First-principles data

1. C interstitial defect in the vicinity of the nitrided SiO$_2$/4H-SiC{0001} polar-face interface, 0.6 Å into the amorphous SiO2 from interface 2, the C face, (000-1), of 4H-SiC against nitrided SiO2, bonded to 1 C + 3 Si at charge +2, bonded to 1 C + 2 Si at charge -4: TASK (remark: one site in one model; includes a wider rearrangement of the stack; its depth differs with its charge; the same calculation in HSE06 missed its lab check) Fermi level above the 4H-SiC VBM at which charge states +2 and 0 have equal formation energy 0.12 eV